Crystal; Symmetry; Method; Calculated electronic band gap [eV]
CaCdOSe; P63mc; DD-RSH-CAM; 2.75